With rev-vdW-DF2, we obtain for Co(CO)3(NO) on O-precovered Ru(0001) (quarter monolayer, hcp hollows, 2×2 periodicity) (molecular adsorbate, areal density 0.99 nm⁻²) a shortest adsorbate–surface Co–Ru distance of 2.62 Å.